First-principles data

Ti2V2O7 in P-1, triclinic by PBEsol+DMFT → largest screened d-shell local moment in the paramagnetic phase 1.882 Bohr magnetons, maximum short-time (τ = 0) d-shell moment 2.184 Bohr magnetons
Sn2Te3 in R-3m, rhombohedral, sheet, 3-layer by rVV10 (remark: doubtful) → D(E) averaged from about 0.2 eV below to about 0.2 eV above EF 0.608 states/eV per atom
dinickel boride (Ni2B) in I4/mcm, tetragonal, substitutional sodium impurity at the nickel site (NaNi), 1 out of 16 by HSE06 hybrid DFT (remark: doubtful: it includes the strain energy of another functional's geometry) → energy of substitution 2.59 eV
SnSrSeS in Cm, monoclinic by DFT (PBEsol) → average volume per atom 27.1 Å³ per atom